Ti2Ta4Al3C3 (C2/c) was studied in r2SCAN, where its Ti-3d N(E_F) per eV per Ti atom equals 0.59, its Ta-5d N(E_F) per eV per Ta atom equals 0.48, its Al-3p N(E_F) per eV per Al atom equals 0.12 and its C-2p N(E_F) per eV per C atom equals 0.060.

Within r2SCAN, Cu3Ga (I4/mmm) is found to have a Cu-3d N(E_F) per eV per Cu atom of 0.094, a Ga-4s N(E_F) per eV per Ga atom of 0.088 and a Ga-4p N(E_F) per eV per Ga atom of 0.44.

ZrTiZnAl (P4mm) was studied in r2SCAN, where its Zr-4d N(E_F) per eV per Zr atom equals 1.02, its Ti-3d N(E_F) per eV per Ti atom equals 0.84, its Zn-3d N(E_F) per eV per Zn atom equals 0.015 and its Al-3p N(E_F) per eV per Al atom equals 0.15.

Within r2SCAN, EuAu2 (Imma) is found to have a Eu-5d N(E_F) per eV per Eu atom of 0.38, a Eu-4f N(E_F) per eV per Eu atom of 0.36 and an Au-5d N(E_F) per eV per Au atom of 0.043.

Within r2SCAN, LiZn3F8 (Cm) is found to have a Zn-3d N(E_F) per eV per Zn atom of 0.35 and a F-2p N(E_F) per eV per F atom of 0.25.

Within r2SCAN, Zn5Al (P4/mmm) is found to have a Zn-3d N(E_F) per eV per Zn atom of 0.008 and an Al-3p N(E_F) per eV per Al atom of 0.22.

Within r2SCAN, Ba2Au7Sn (P-4m2) is found to have a Ba-5d N(E_F) per eV per Ba atom of 0.38, an Au-5d N(E_F) per eV per Au atom of 0.090, a Sn-5s N(E_F) per eV per Sn atom of 0.039 and a Sn-5p N(E_F) per eV per Sn atom of 1.01.

Within r2SCAN, ZrTi5Al3 (P63/mcm) is found to have a Zr-4d N(E_F) per eV per Zr atom of 0.90, a Ti-3d N(E_F) per eV per Ti atom of 1.41 and an Al-3p N(E_F) per eV per Al atom of 0.19.

Within r2SCAN, ZrNiIrZn (I-4m2) is found to have a Zr-4d N(E_F) per eV per Zr atom of 0.46, a Ni-3d N(E_F) per eV per Ni atom of 0.25, an Ir-5d N(E_F) per eV per Ir atom of 0.18 and a Zn-3d N(E_F) per eV per Zn atom of 0.009.

TiWZn (P4/nmm) was studied in r2SCAN, where its Ti-3d N(E_F) per eV per Ti atom equals 1.33, its W-5d N(E_F) per eV per W atom equals 0.27 and its Zn-3d N(E_F) per eV per Zn atom equals 0.021.

Within r2SCAN, SrPdSn4 (Cmcm) is found to have a Sr-4d N(E_F) per eV per Sr atom of 0.29, a Pd-4d N(E_F) per eV per Pd atom of 0.23, a Sn-5s N(E_F) per eV per Sn atom of 0.095 and a Sn-5p N(E_F) per eV per Sn atom of 0.43.

Within r2SCAN, Sr3Ga4Ge2 (C2/m) is found to have a Sr-4d N(E_F) per eV per Sr atom of 0.40, a Ga-4s N(E_F) per eV per Ga atom of 0.017, a Ga-4p N(E_F) per eV per Ga atom of 0.21, a Ge-4s N(E_F) per eV per Ge atom of 0.016 and a Ge-4p N(E_F) per eV per Ge atom of 0.15.